DFT results

Formula  Space group  System  Functional  Remark  Migration barrier (along [100]) [eV]  Upper bound on the migration barrier (in all three dimensions) [eV]  Top of the highest hop in which the guest moves (above the lowest guest-vacancy pair) [eV]
tetragonal Ti2CN  I41/amd, tetragonal  migration of the Ta_{Ti}–V_{Ti} pair, an ordered alloy  RPBE on r2SCAN geometries  not checked against measurements; activation energies built on it missed their lab check  4.65  5.29  4.65